We ran r2SCAN on MoTa7 (space group R-3m) and found that its mean atoms-in-molecules (AIM) charge on Ta is 0.09 e and its mean atoms-in-molecules (AIM) charge on Mo is -0.64 e.